With GGA-PBEsol, we obtain for a neutral Pt monovacancy in Rh-Pt-Al compound RhPtAl2 in P4/mmm (biaxially strained by -2.25% in the (001) plane, cell of 32 atoms) a density of states within about 0.4 eV of the Fermi energy of 0.429 states/eV per atom. Calculations on TiMn2B6 (titanium manganese boride) in R-3m with LDA yield a density of states within about 0.4 eV of the Fermi energy of 0.474 states/eV per atom, a DOS spin polarization near EF of -3.98 % and a max. atomic spin moment ms of 1.673 μ_B. With r²SCAN, we obtain for Sr2CaHg3 in P-3m1 a density of states within about 0.4 eV of the Fermi energy of 0.603 states/eV per atom. Calculations on Ti3WSi8 (titanium tungsten silicide) in C2 with r²SCAN yield a density of states within about 0.4 eV of the Fermi energy of 0.376 states/eV per atom. Calculations on substitutional Pd on the Co site in fluorite-type CoSi2 (x_Pd = 25%) with GGA-PBE yield a density of states within about 0.4 eV of the Fermi energy of 0.331 states/eV per atom. Calculations on a neutral Mg-on-Pr antisite in Mg2Pr in Fd-3m (24-atom cell) with GGA-PBE (remark: doubtful) yield a density of states within about 0.4 eV of the Fermi energy of 2.217 states/eV per atom, a DOS spin polarization near EF of 63.59 % and a total spin moment ms of the cell of 18.91 μ_B. With optB88-vdW, we obtain for a neutral Ta monovacancy (site 1 of 2) in Ta3NbC4 (tantalum niobium carbide) in Cmmm (32-atom host supercell) a density of states within about 0.4 eV of the Fermi energy of 0.309 states/eV per atom. Calculations on a neutral C interstitial in RuO2 (ruthenium oxide) in P4_2/mnm (24-atom host supercell) with GGA-PBEsol yield a density of states within about 0.4 eV of the Fermi energy of 0.494 states/eV per atom. Calculations on the Mo-Co-Ni compound Mo2Co2Ni in I4/mmm with GGA-PBEsol yield a density of states within about 0.4 eV of the Fermi energy of 1.182 states/eV per atom, a DOS spin polarization near EF of -45.46 % and a max. atomic spin moment ms of 1.073 μ_B. With GGA-PBE, we obtain for a neutral Si monovacancy in a sheet of CHgSeSi (+1.5% in-plane biaxial strain, 36-atom supercell) a density of states within about 0.4 eV of the Fermi energy of 0.349 states/eV per atom. With r²SCAN, we obtain for substitutional Fe on the Co site in CoNiGe2 (cobalt nickel germanide) in Pmc2_1 (+2% biaxial strain in the (100) plane (indexed on the ordered cell), 25% Fe doping) a density of states within about 0.4 eV of the Fermi energy of 0.395 states/eV per atom, a DOS spin polarization near EF of -21.47 %, a total spin moment ms of the cell of 2.995 μ_B and a max. atomic spin moment ms of 1.665 μ_B. With r2SCAN+SOC, we obtain for ZrTi2C3 in P-3m1 a density of states within about 0.4 eV of the Fermi energy of 0.138 states/eV per atom. Calculations on neutral antisite Mo on the Nb sublattice in Nb-W-Mo compound Nb2W2Mo in I4/mmm (25-atom host supercell) with LDA yield a density of states within about 0.4 eV of the Fermi energy of 0.495 states/eV per atom. With r²SCAN, we obtain for a neutral Mo monovacancy (site 1 of 2) in C2MoSi in P3m1 (32-atom host supercell) a density of states within about 0.4 eV of the Fermi energy of 0.405 states/eV per atom. Calculations on rock-salt NSc with revPBE yield a density of states within about 0.4 eV of the Fermi energy of 0.033 states/eV per atom. Calculations on neutral antisite Ta on the Hf sublattice in HfTa2C3 (hafnium tantalum carbide) in P-3m1 (48-atom host supercell) with LDA yield a density of states within about 0.4 eV of the Fermi energy of 0.269 states/eV per atom.